{"compound": "orthorhombic Mg2BaS3", "space_group": "Immm", "method": "r2SCAN meta-GGA", "electron Frohlich coupling": 2.02, "electron polaron binding [meV]": 72, "electron polaron mass [m_e]": 0.68, "hole Frohlich coupling": 2.33, "hole polaron binding [meV]": 83, "hole polaron mass [m_e]": 0.95}
{"compound": "triclinic V2Ba2O7", "space_group": "P-1", "method": "r2SCAN meta-GGA", "electron Frohlich coupling": 17.3, "hole Frohlich coupling": 8.97, "mean longitudinal polar phonon [meV]": 45}
{"compound": "Cs2ZrF6", "space_group": "P-3m1", "method": "r2SCAN meta-GGA", "electron Frohlich coupling": 16.3, "hole Frohlich coupling": 30.5, "mean longitudinal polar phonon [meV]": 31}
{"compound": "monoclinic Ag2Ba3S4", "space_group": "C2/m", "method": "r2SCAN+rVV10 and r2SCAN", "electron Frohlich coupling": 1.40, "electron polaron binding [meV]": 42, "electron polaron mass [m_e]": 0.45, "hole Frohlich coupling": 2.67, "hole polaron binding [meV]": 81, "mean longitudinal polar phonon [meV]": 29}
{"compound": "trigonal AlSiSe3", "space_group": "P-31m", "method": "r2SCAN+rVV10 and r2SCAN", "electron Frohlich coupling": 0.403, "electron polaron binding [meV]": 15, "electron polaron mass [m_e]": 0.19, "hole Frohlich coupling": 1.07, "hole polaron binding [meV]": 41, "hole polaron mass [m_e]": 1.3}
{"compound": "monoclinic TaO5P", "space_group": "Cc", "method": "r2SCAN meta-GGA", "electron Frohlich coupling": 4.02, "electron polaron binding [meV]": 278, "mean longitudinal polar phonon [meV]": 66}
{"compound": "monoclinic Hf2O9As2", "space_group": "C2/m", "method": "r2SCAN meta-GGA", "electron Frohlich coupling": 2.27, "electron polaron binding [meV]": 161, "electron polaron mass [m_e]": 0.95, "hole Frohlich coupling": 6.14, "mean longitudinal polar phonon [meV]": 69}
{"compound": "orthorhombic NaIO3", "space_group": "Pnma", "method": "r2SCAN meta-GGA", "electron Frohlich coupling": 5.28, "electron polaron binding [meV]": 190, "hole Frohlich coupling": 6.74, "mean longitudinal polar phonon [meV]": 33}
{"compound": "Sr2NbN3", "space_group": "Cmc21", "method": "r2SCAN meta-GGA", "electron Frohlich coupling": 1.64, "electron polaron binding [meV]": 99, "electron polaron mass [m_e]": 1.3, "hole Frohlich coupling": 3.63, "hole polaron binding [meV]": 228, "hole polaron mass [m_e]": 11}
{"compound": "orthorhombic AlOF", "space_group": "Pnma", "method": "r2SCAN meta-GGA", "electron Frohlich coupling": 2.31, "electron polaron binding [meV]": 201, "electron polaron mass [m_e]": 0.73, "hole Frohlich coupling": 6.57, "mean longitudinal polar phonon [meV]": 84}
{"compound": "BiInS3", "space_group": "Pnma", "method": "r2SCAN+rVV10 and r2SCAN", "electron Frohlich coupling": 1.13, "electron polaron binding [meV]": 32, "electron polaron mass [m_e]": 0.48, "hole Frohlich coupling": 1.77, "hole polaron binding [meV]": 52, "hole polaron mass [m_e]": 1.4}
{"compound": "hexagonal YO3H3", "method": "r2SCAN meta-GGA", "electron Frohlich coupling": 2.86, "electron polaron binding [meV]": 193, "electron polaron mass [m_e]": 1.1, "hole Frohlich coupling": 4.17, "hole polaron binding [meV]": 284, "mean longitudinal polar phonon [meV]": 65}
{"compound": "cubic ordered GaSb0.125As0.875", "space_group": "F-43m", "method": "r2SCAN meta-GGA", "electron Frohlich coupling": 0.045, "electron polaron binding [meV]": 1.5, "electron polaron mass [m_e]": 0.044, "hole Frohlich coupling": 0.124, "hole polaron binding [meV]": 4.3, "hole polaron mass [m_e]": 0.38}
{"compound": "high-temperature BaGeO3", "method": "r2SCAN meta-GGA", "electron Frohlich coupling": 2.98, "electron polaron binding [meV]": 127, "electron polaron mass [m_e]": 0.79, "hole Frohlich coupling": 11.2, "mean longitudinal polar phonon [meV]": 41}
{"compound": "rhombohedral Sr3Sb2Te2S4", "space_group": "R-3m", "method": "r2SCAN+rVV10 and r2SCAN", "electron Frohlich coupling": 1.15, "electron polaron binding [meV]": 25, "electron polaron mass [m_e]": 0.28, "hole Frohlich coupling": 2.66, "hole polaron binding [meV]": 59, "hole polaron mass [m_e]": 2.4}
{"compound": "monoclinic Ba2O2F2", "space_group": "C2/m", "method": "r2SCAN meta-GGA", "electron Frohlich coupling": 5.35, "electron polaron binding [meV]": 245, "hole Frohlich coupling": 13.0, "mean longitudinal polar phonon [meV]": 42}